Within DFT-PBE, orthorhombic ordered Sn0.75Ge0.25O2 (Pmmm) (strained +1.5% in shear between [001] and [010]) is found to have a nearest-neighbor distance averaged over all atoms of 2.023 angstrom, a minimum distance from Sn to its nearest neighbors of 2.046 angstrom and a longest center-to-vertex distance in the Sn coordination polyhedron of 2.151 angstrom.
rhombohedral Li2BiNbO6 (R-3) (+1% biaxial strain parallel to (0001), zero out-of-plane strain) was studied in DFT-PBE, where its nearest-neighbor distance averaged over all atoms equals 2.011 angstrom, its minimum distance from Bi to its nearest neighbors equals 2.147 angstrom and its longest center-to-vertex distance in the Bi coordination polyhedron equals 2.147 angstrom.
triclinic ordered CdSn0.25Ge0.25Si0.5N2 (P1) (at the lattice parameters of Zn4SnGeSi2N8) was studied in DFT-PBEsol, where its nearest-neighbor distance averaged over all atoms equals 1.831 angstrom and its average distance from the Cd site to its 4 nearest neighbors equals 2.141 angstrom.
Within DFT-PBEsol, GeO2 (Fddd) (remark: doubtful) is found to have a nearest-neighbor distance averaged over all atoms of 1.731 angstrom, a length of lattice vector b of 10.16 angstrom and an average distance from the Ge site to its 4 nearest neighbors of 1.736 angstrom.
cubic SrPbTi2O6 (Fm-3m) (at the lattice parameters of SrCaTi2O6) was studied in DFT-PBEsol, where its nearest-neighbor distance averaged over all atoms equals 2.094 angstrom and its average distance from the Pb site to its 12 nearest neighbors equals 2.735 angstrom.
orthorhombic strontium zirconium trioxide (SrZrO3) (Imma) (strained +2.4% in shear between [010] and [001]) was studied in DFT-PBEsol, where its nearest-neighbor distance averaged over all atoms equals 2.164 angstrom, its minimum distance from Zr to its nearest neighbors equals 2.084 angstrom and its longest center-to-vertex distance in the Zr coordination polyhedron equals 2.096 angstrom.
Within DFT-PBE, tetragonal Sr2HfRuO6 (I4/m) (strained +1.12% in shear between [110] and [001]) (remark: doubtful: the cells may differ in a second way, such as a distortion that only some of them made, so their differences needn't come from the stated change) is found to have a nearest-neighbor distance averaged over all atoms of 2.126 angstrom, a minimum distance from O to its nearest neighbors of 1.997 angstrom and a longest center-to-vertex distance in the O coordination polyhedron of 2.070 angstrom.
Within PBE+D3(BJ), tetragonal CaSnF4 (P4/nmm) (at the lattice parameters of CaPbF4) is found to have a nearest-neighbor distance averaged over all atoms of 2.254 angstrom and an average distance from the Sn site to its 5 nearest neighbors of 2.266 angstrom.
monoclinic ordered Sn0.25Ge0.75O2 (C2/m) (at the lattice parameters of SnSi3O8) was studied in DFT (LDA), where its nearest-neighbor distance averaged over all atoms equals 1.822 angstrom and its average distance from the Ge site to its 6 nearest neighbors equals 1.825 angstrom.
Within DFT-PBEsol, trigonal ordered Ge0.2Si0.8C (P3m1) (at the lattice parameters of SnSi4C5) is found to have a nearest-neighbor distance averaged over all atoms of 1.940 angstrom and an average distance from the Ge site to its 4 nearest neighbors of 1.988 angstrom.
LuScSi2O7 (C2) (+1.8% shear strain between [010] and [001]) was studied in DFT-PBEsol, where its nearest-neighbor distance averaged over all atoms equals 1.724 angstrom, its minimum distance from Si to its nearest neighbors equals 1.632 angstrom and its longest center-to-vertex distance in the Si coordination polyhedron equals 1.641 angstrom.
Within DFT-PBEsol, cubic Cs2LuAgI6 (Fm-3m) (strained +1.5% in shear between [110] and [001]) is found to have a nearest-neighbor distance averaged over all atoms of 3.184 angstrom, a minimum distance from Lu to its nearest neighbors of 2.940 angstrom and a longest center-to-vertex distance in the Lu coordination polyhedron of 2.940 angstrom.